second transition state in the aqueous cleavage of the Ge-N bond of GeF3-NHGe(OH)3 (a cluster model of the oxidised surface of a nitride of Ge) by H2O2 (keeping its O-O bond), 3 further explicit waters, etchant at 1 mol/L, associative path; at this point: H transfer; ωB97M-V/SMD//B3LYP-D4; Wiberg bond order between the central Ge and the leaving N: 0.81; q_IAO(central Ge): 1.83 e; IAO charge on the leaving N: -1.09 e